First-principles data

* amorphous InGaZnO4, O atom (bonded to 2 In and 1 Zn; 3.70 Å from the defect) at an O vacancy holding one H (charge +1; as H on metal; the missing O was bonded to 3 In; nearest metals In at 2.0 Å, In at 2.1 Å, In at 2.3 Å, Zn at 3.1 Å and In at 3.1 Å): HSE06 on r2SCAN geometries (remark: such values missed their lab check; a learned potential made the glass) C_Q (e²qQ/h) of ¹⁷O 3.38 MHz